r²SCAN+rVV10 predicts that the band of the bend of OH bonded to Si (the lower in wavenumber of 2 such; 2 modes per cell) at the reacting site after the step O-H* + SiMe3(NEt2) → O-SiMe2(NEt2)* + CH4 on amorphous SiO2 with 4.1 OH/nm² (simulation cell of 1.5 nm²) (remark: such values missed their lab check in r2SCAN+rVV10; one small patch, and a learned potential made the glass; the product may have lower forms) has a lowest harmonic frequency in the band of 1063 cm^-1 and a position of the band's highest-lying mode in the harmonic approximation of 1088 cm^-1.